When C2 Cu1 Li1 V4 (No. 187) is calculated with PET-MAD-S 1.6 (machine-learned potential), the shear modulus (VRH average) is 50.66 GPa, the isotropic Young's modulus in the Voigt–Reuss–Hill (VRH) scheme is 132.8 GPa, the elastic tensor component C11 is 270.1 GPa, the elastic tensor component C12 is 82.11 GPa, the elastic tensor component C13 is 52.07 GPa and the elastic tensor component C33 is 172.7 GPa.

When Al7 Nb1 (No. 10) is calculated with PET-OMAD-S (machine-learned potential), the shear modulus (VRH average) is 49.84 GPa, the isotropic Young's modulus in the Voigt–Reuss–Hill (VRH) scheme is 128.1 GPa, the Poisson's ratio ν_H in the Hill approximation is 0.285, the aggregate compressional wave velocity V_P is 6.767 km/s, the v_t (polycrystal) is 3.709 km/s and the elastic-constant Debye temperature T_D is 487.1 K.

When Cd3 Se7 Zn4 (No. 146) is calculated with Stillinger-Weber (force field), the shear modulus (VRH average) is 30.02 GPa, the isotropic Young's modulus in the Voigt–Reuss–Hill (VRH) scheme is 77.43 GPa, the elastic tensor component C11 is 104.3 GPa, the elastic tensor component C12 is 41.61 GPa, the elastic tensor component C13 is 38.40 GPa and the elastic tensor component C33 is 106.6 GPa.

When Nb1 Ni1 Si3 Zr1 (No. 38) is calculated with PET-OMat-S (machine-learned potential), the shear modulus (VRH average) is 73.02 GPa, the isotropic Young's modulus in the Voigt–Reuss–Hill (VRH) scheme is 185.7 GPa, the Poisson's ratio ν_H in the Hill approximation is 0.272, the aggregate compressional wave velocity V_P is 6.349 km/s, the v_t (polycrystal) is 3.554 km/s and the elastic-constant Debye temperature T_D is 470.8 K.